Computed values

r²SCAN run on MgIn3Ga (P-1) (remark: metallic, and in good metals electrons carry most of the heat) finished: bulk modulus divided by modulus of rigidity = 3.17, longitudinal sound velocity vL = 3.17 km/s, transverse acoustic velocity = 1.50 km/s, average sound velocity = 1.68 km/s, T_Debye = 175 K, κph,min = 0.42 W/(m·K)
r2SCAN+rVV10 run on As2Se2Cl (P-1) finished: CBM effective mass = 0.82 m0